* GaS, free-standing 2D crystal, uniaxially strained in-plane by +1.6%, normal to a shortest lattice vector: GGA-PBE ionisation energy 6.2 eV
* ordered HfSe1.5S0.5, free-standing 2D crystal: GGA-PBEsol ionisation energy 5.6 eV
* PtZrS4, free-standing 2D crystal, uniaxially strained in-plane by +2%, normal to a shortest lattice vector: HSE06@PBE ionisation energy 6.5 eV
* W2SeTe3, sheet, +1.5% biaxial strain in its plane: GGA-PBEsol (remark: doubtful) ionisation energy 4.6 eV
* PtSe2, free-standing 2D crystal, uniaxially strained in-plane by +2%, normal to a shortest lattice vector: HSE06@PBE ionisation energy 6.0 eV
* CrAgP2Se6, free-standing 2D crystal, uniaxially strained in-plane by +3.6%, normal to a shortest lattice vector: WC ionisation energy 5.4 eV
* GeS, sheet: DFT-LDA ionisation energy 4.8 eV
* WSSe, free-standing 2D crystal, -2% in-plane biaxial strain: r2SCAN meta-GGA (remark: doubtful) ionisation energy 5.9 eV
* CdI2, free-standing 2D crystal, -0.8% in-plane biaxial strain: MS2 ionisation energy 6.5 eV
* ZrHf2S2Se4, free-standing 2D crystal, uniaxially strained in-plane by +2.25%, normal to a shortest lattice vector, remaining dimensions unchanged: DFT-LDA (remark: doubtful) ionisation energy 6.0 eV
* Hf2Se3S3, sheet: r²SCANh (remark: doubtful) ionisation energy 6.4 eV
* W2SeS3, sheet: HSE06@PBE (remark: doubtful) ionisation energy 5.5 eV
* GaIn2Al3Se6Te3, free-standing 2D crystal: GGA-PBEsol (remark: doubtful) ionisation energy 5.4 eV
* ordered Hf0.5Zr0.5Se2, free-standing 2D crystal, uniaxial strain εxx = -1.5%, x ∥ shortest lattice vector: GGA-PBEsol ionisation energy 5.4 eV
* PbO, free-standing 2D crystal, using the SnO cell parameters: HSE06 hybrid DFT ionisation energy 5.6 eV
* Sb2SeTe2, free-standing 2D crystal: GGA-PBEsol (remark: doubtful) ionisation energy 4.9 eV
* Bi5SbSe9, free-standing 2D crystal: LAK (remark: doubtful) ionisation energy 5.9 eV
* Ga4TeSeS2, free-standing 2D crystal: r2SCAN meta-GGA (remark: doubtful) ionisation energy 5.6 eV
* GaCl3, sheet: DFT-LDA ionisation energy 8.0 eV
* BSb, sheet, +3.6% biaxial strain in its plane: PBE+D3(BJ) ionisation energy 4.7 eV
* MgBi2Se4, sheet, on the lattice of MgIn2Se4: r2SCAN meta-GGA ionisation energy 5.1 eV
* ordered W0.5Mo0.5S2, free-standing 2D crystal: HSE06@PBE ionisation energy 6.0 eV
* Bi2Te3, free-standing 2D crystal: HSE06+D3(BJ) ionisation energy 5.7 eV
* Ga6Te3Se2S, sheet, +3% biaxial strain in its plane: DFT-LDA (remark: doubtful) ionisation energy 5.7 eV
* ordered Hf0.5Zr0.5S2, free-standing 2D crystal: GGA-PBE ionisation energy 6.5 eV
* GeBi2Te4, free-standing 2D crystal: GGA-PBEsol ionisation energy 5.1 eV
* LiScCl4, sheet: GGA-PBEsol ionisation energy 7.9 eV
* ordered TiS0.5Se1.5, free-standing 2D crystal: PW91 ionisation energy 6.1 eV
* Bi2GaSbTe6, sheet: GGA-PBEsol ionisation energy 5.1 eV
* SnSSe, free-standing 2D crystal: GGA-PBEsol (remark: doubtful) ionisation energy 6.0 eV
* InGaSe2, sheet: GGA-PBE (remark: doubtful) ionisation energy 5.8 eV
* Bi2SeTe2, free-standing 2D crystal, uniaxially strained in-plane by +2%, normal to a shortest lattice vector: GGA-PBEsol (remark: doubtful) ionisation energy 6.0 eV